Calculated properties

gaseous Sb(NHMe)3 (name: tris(methylamido)antimony) was studied in binary-encounter-Bethe (BEB) theory on G0W0 levels//ωB97X-D3(BJ) (remark: not checked against measurements), where its total electron-impact ionization cross section at 10 eV equals 0.649 Å², its total electron-impact ionization cross section at 12 eV equals 1.89 Å², its total electron-impact ionization cross section at 15 eV equals 4.26 Å², its total electron-impact ionization cross section at 20 eV equals 9.21 Å², its total electron-impact ionization cross section at 30 eV equals 16.1 Å² and its total electron-impact ionization cross section at 50 eV equals 21.5 Å².

intermediate 1 for Si-N scission in Si(OH)F2-NHSiH3 (Si3N4 cluster model) by aqueous H2F3⁻ (3 further explicit waters, etchant at 1 mol/L, associative path; at this point: adduct) was studied in ωB97M-V/SMD//B3LYP-D4, where its Si-N Wiberg bond order (bond to the leaving group) equals 0.77, its intrinsic atomic orbital charge on the central Si equals 1.96 e and its intrinsic atomic orbital charge on the leaving N equals -1.20 e.

Within LDA, ZrO2 + 6.25 at.% Ga (cation basis), orthorhombic Pbca, antipolar, with 1.56% of O sites empty to balance the dopant charge (on a (001) polar-phase template at 0% epitaxial strain, in its own energetically favored orientation, one Zr30Ga2O63 quasirandom configuration) (remark: not checked against measurements) is found to have an energy relative to the polar Pca21 film of 3.0 meV per formula unit.

The reaction AsH2C(CH3)3(g) + CH3* → AsHC(CH3)3* + CH4(g) (exchange with a surface group; the molecule's H atom bonds to the surface group's C atom, and the rest of the molecule stays on the surface) at a surface In atom on otherwise clean InP(111)A-2×2 (a neighbouring P bears H, 1.80 nm² cell) was studied in rev-vdW-DF2//r2SCAN+rVV10 (remark: not checked against measurements), where its activation barrier (from the adsorbed state) equals 0.90 eV, its transition-state energy (relative to the separated reactants) equals 0.20 eV and its reverse barrier (from the adsorbed products) equals 1.55 eV.

Within PBEsol, Al_n (n = 2) on bare rutile-phase TiO2(110) (lowest-energy isomer identified, without surface reaction) (remark: the same calculation in r2SCAN+rVV10 missed its lab check; an atom lies within the surface; the lowest form lies wholly beneath the top layer; depends on the slab's thickness) is found to have an energy per atom relative to the bulk metal of -1.23 eV and a binding energy per atom against free atoms (positive if bound) of 5.04 eV.

the reaction Al(CH3)2Cl* → Al(CH3)Cl* + CH3* on Al-terminated RuAl(100) precovered with 2.5 Me-amd per nm² (1.61 nm² cell, Me-amd: N,N'-dimethylacetamidinate) was studied in r2SCAN+rVV10//rev-vdW-DF2 (remark: the same calculation in rev-vdW-DF2 missed its lab check on clean surfaces' barriers; the layer rearranges into a higher form than its reference, and a lower one may exist; any barrier to entering the layer is left out), where its energy of the transition state relative to the gas-phase reactant equals -0.61 eV.

Within HSE06 + one-dimensional multiphonon theory, interstitial Ga in zinc-blende GaP [F-43m] (net spin 0 μB at charge +3 and 1 μB at charge +2) (remark: other routes probably dominate; such values missed their lab check badly, and real capture can be far faster) is found to have a direct multiphonon capture cross-section at 300 K (hole capture at charge +2) of 4.7e-22 cm², a direct multiphonon capture cross-section at 150 K (hole capture at charge +2) of 6.2e-23 cm², a direct multiphonon capture cross-section at 450 K (hole capture at charge +2) of 1.2e-21 cm², a direct multiphonon capture coefficient at 300 K (hole capture at charge +2) of 6.8e-15 cm³/s and an activation energy of the capture cross-section near 300 K (hole capture at charge +2) of 0.07 eV.

Ca on Hf's site next to Sn on Hf's site in monoclinic HfO2 [P21/c] (charge -1, spin 1/2, about C1 symmetry, nucleus: O with 1 Sn at 2.00 Å, 1 Hf at 2.09 Å, 1 O at 2.16 Å and 1 Ca at 2.44 Å, with the most spin) was studied in HSE06 (remark: this charge is never the stable one; the sign means little, as η is near 1), where its quadrupole coupling eQVzz/h of ¹⁷O equals 7.56 MHz and its field-gradient asymmetry η equals 0.94.

an O vacancy with added 2 H near the interface of amorphous Al2O3 on ZnO(11-20) (0.5 Å deep in ZnO, measured from interface 1) was studied in HISS (remark: one site in one model; a metastable level in HSE06; the same calculation in HSE06 missed its lab check), where its transition level above valence band of ZnO (+1/0) equals 1.48 eV.

InAs (F-43m) with Ca on 6.25% of the In sites (1.1×10²¹ cm⁻³) (periodic array of neutral dopants, at the undoped r2SCAN+rVV10 lattice, no spin-orbit coupling) was studied in r2SCAN (remark: the same calculation in HSE06 missed its lab check), where its computed change in the band gap on doping (between the host-like band edges) equals 0.254 eV.

Within r2SCAN+rVV10//rev-vdW-DF2, the reaction HCOOH* → HCO* + OH* on Ru(0001) precovered with 1.3 dmpd per nm² (1.59 nm² cell, dmpd: 2,4-dimethylpentadienyl) (remark: the same calculation in rev-vdW-DF2 missed its lab check on clean surfaces' barriers; any barrier to entering the layer is left out) is found to have an energy of the transition state relative to the gas-phase reactant of -0.74 eV.

An In atom (bonded to 6 O; to 5 O without the defect; 2.72 Å from the defect) at interstitial H (charge +1; as a hydroxyl; nearest metals In at 2.7 Å, In at 2.7 Å, In at 2.8 Å, Ga at 3.1 Å and In at 3.5 Å) in amorphous ternary oxide containing indium and gallium in a mole ratio of 3 to 1 was studied in HSE06 on r2SCAN geometries (remark: such values missed their lab check, which had only other elements; a learned potential made the glass), where its quadrupole coupling C_Q of ¹¹⁵In equals 188 MHz.

Within RPBE//rev-vdW-DF2, CHCHCHCHC(ads) → CHCHCHC(ads) + CH(ads) on HfSi(210) (Si termination, cell axes b < c < a) (remark: not checked against measurements) is found to have a reaction energy (each species adsorbed separately) of 0.13 eV.

The removal of one surface atom as ZrF4(g) on ZrN (100) surface, bare before adsorption, with 9.5 × 10¹⁴ F atoms/cm² adsorbed (surface unit cell of 0.84 nm²) was studied in RPBE//r2SCAN+rVV10 (remark: not checked against measurements; a rebuilt layer, which a real surface needn't reach; an upper bound; its electronic state is in doubt), where its removal energy (at the easiest site found, with any ligands taken from the surface) equals 2.14 eV.

the reaction Al(iPr-amd)Cl* → Al(iPr-amd)* + Cl* on Al-terminated NiAl(100) (iPr-amd: N,N'-diisopropylacetamidinate) was studied in r2SCAN+rVV10//rev-vdW-DF2 (remark: the same calculation in rev-vdW-DF2 missed its lab check), where its activation barrier from the adsorbed reactant equals 0.82 eV.

Within r2SCAN, Sn at the Rh/β-Si3N4 coincidence phase boundary, (111) plane of Rh against (0001) plane of β-Si3N4 (substituting for Rh 0.9 Å from the interface plane, one solute atom per 1.56 nm², matched at 25:3 surface cells, rotated by 30°, Si3N4 strained by 2% and 2%) (remark: not checked against measurements; an idealized interface, with no sites tried inside the Si3N4) is found to have a segregation energy from a substitutional site in bulk Rh (negative if bound) of -0.52 eV.

H2 adsorbed on Ir(111) precovered with 7.8 Cl per nm² (1.03 nm² cell) was studied in rev-vdW-DF2 (remark: this method missed its lab check on clean surfaces; the search may have missed a lower arrangement of the layer), where its adsorption energy (negative if bound) equals -0.21 eV.

Within rev-vdW-DF2//r2SCAN+rVV10, the ligand transfer F* + HBr → Br* + HF, which hands Br to a top Mg atom (originally bonded to 5 F) on MgF2(110) (1.58 nm² cell) (remark: not checked against measurements) is found to have an adsorption energy before reaction (negative if bound) of -0.72 eV.

Fe on Ti's site in Ti2N [P42/mnm] was studied in RPBE on r2SCAN geometries, where its magnetic moment of Fe equals 2.05 μB.

An ordered monolayer of the phosphonic acid C7H9O3P (R-PO(OH)2 → RPO3H* + ½ H2, R = benzyl) on bare Mo(110) (4.77 molecules per nm², 2 per cell) was studied in BEEF-vdW on rev-vdW-DF2 geometries (remark: this kind of calculation missed its lab check; such changes were mostly too negative), where its change in work function on coating equals -2.15 eV.

Within DD-PBE0 on HSE06 geometries, the chlorine–carbon complex (Cl_O–C_O) in α-Al2O3 [R-3c] (charge 0, spin 1/2, about C1 symmetry, nucleus: Al with 5 O at 1.78 to 2.03 Å and 1 Cl at 2.28 Å, 4.86 Å from the atom with the most spin) (remark: the sign means little, as η is near 1) is found to have a quadrupole coupling eQVzz/h of ²⁷Al of 5.08 MHz.

I adatom on a freestanding 2H-MoTe2 monolayer was studied in rev-vdW-DF2 (remark: such values missed their lab check), where its transition level above valence band (+1/0) equals -0.01 eV, its transition level below conduction band (+1/0) equals 1.12 eV, its transition level relative to the vacuum level (+1/0) equals -5.09 eV, its transition level above valence band (0/-1) equals 0.51 eV, its transition level below conduction band (0/-1) equals 0.60 eV and its transition level relative to the vacuum level (0/-1) equals -4.57 eV.

the aqueous cleavage of the Si-F bond of Si(OSiH3)3-F (a cluster model of fluorinated SiO2) by OH⁻ (extra explicit waters: 3, etchant: 1 M, mechanism: associative) was studied in ωB97M-V/SMD//B3LYP-D4 (remark: this method missed its lab check; rough, as its top isn't a saddle), where its log10 of the Eyring rate per bond in s⁻¹ (25 °C, 1 mol/L of etchant) equals 5.9 and its log10 of the second-order Eyring rate constant per bond in L mol⁻¹ s⁻¹ (25 °C, dilute limit) equals 5.9.

Within r2SCAN ΔSCF on r2SCAN+rVV10 geometries, a surface Ga atom (bonded to 3 O, and to Cl of the adsorbate; 0.2 Å below the adsorbate-free surface's top heavy atom) beside reacted AlMe2Cl (split into CH3AlCl (on Ga and O) and CH3 (on Ga)) on clean (010) surface of β-Ga2O3 (coverage 0.73 × 10¹⁴ cm⁻²) (remark: its lab check passed, but had no case like this; the surface is metastable, as it has a lower form; its calibration, in a metal, may not carry over; other products may be lower) is found to have a core-level Ga 2p3/2 binding energy (from the vacuum level of the adsorbate-free surface, calibrated to one measured line) of 1123.25 eV.